{"compound": "NaAuBaSe2", "space_group": "P2/c", "method": "OFR2", "ΔHf [eV atom⁻¹]": -1.28}
{"compound": "Ag2InGaO4", "space_group": "R-3m", "system": "periodic 1/1 multilayer", "method": "r2SCAN", "ΔHf [eV atom⁻¹]": -1.28}